At the HSE06@PBE level, HfSnSi₂O₈ in I-4m2 shows a theoretical band gap of 4.40 eV.